| crystal | case | method | remark | result |
|---|---|---|---|---|
| adsorbed Ru cluster of size n = 6 on Ru(0001) | lowest total energy among the structures sampled, no cluster-surface reaction | r2SCAN+rVV10 | this method missed its lab check; a larger cell may hold a lower, longer shape | fragmentation energy into adsorbed clusters of 4 and 2 atoms 1.73 eV |
| Ta_6 cluster on monolayer MoS2 | lowest total energy among the structures sampled, no cluster-surface reaction | DFT-PBEsol | the same calculation in r2SCAN+rVV10 missed its lab check; a much lower form may have been missed; rests on an intact structure that is metastable against reacting with the surface | fragmentation energy into adsorbed clusters of 4 and 2 atoms 5.55 eV |
| a 6-atom Mn cluster on monolayer WS2 | lowest form found, unreacted with the surface | r2SCAN+rVV10 | this method missed its lab check; rests on an intact structure that is metastable against reacting with the surface | fragmentation energy into adsorbed clusters of 4 and 2 atoms 2.23 eV |
| a 6-atom Cu cluster on α-cristobalite SiO2(101) with 4.9 Cl per nm² | lowest form found, unreacted with the surface | DFT-PBEsol | the same calculation in r2SCAN+rVV10 missed its lab check; rests on an intact structure that is metastable against reacting with the surface | fragmentation energy into adsorbed clusters of 4 and 2 atoms 2.25 eV |
| 6-atom Rh cluster on the Cu(100) surface | lowest total energy among the structures sampled, no cluster-surface reaction | r2SCAN+rVV10 | this method missed its lab check; a larger cell may hold a lower, longer shape | fragmentation energy into adsorbed clusters of 4 and 2 atoms 1.46 eV |
| 6-atom Ta cluster adsorbed on Si(111) whose top Si atoms each carry one CH3 | lowest total energy among the structures sampled, no cluster-surface reaction | r2SCAN+rVV10 | this method missed its lab check; rests on an intact structure that is metastable against reacting with the surface | fragmentation energy into adsorbed clusters of 4 and 2 atoms 7.59 eV; fragmentation energy into adsorbed clusters of 3 and 3 atoms 7.31 eV |
| a 6-atom Ru cluster on TiN(111), with a full layer of O in the places of the next N | lowest form found, unreacted with the surface | r2SCAN+rVV10 | this method missed its lab check; rests on an intact structure that is metastable against reacting with the surface; an idealized termination | fragmentation energy into adsorbed clusters of 4 and 2 atoms 4.61 eV |
| W6 cluster adsorbed on clean alpha-MoO3(010) | lowest total energy among the structures sampled, no cluster-surface reaction | DFT-PBEsol | the same calculation in r2SCAN+rVV10 missed its lab check; an atom lies within the surface; a larger cell may hold a lower, longer shape; rests on an intact structure that is metastable against reacting with the surface | fragmentation energy into adsorbed clusters of 4 and 2 atoms -2.45 eV |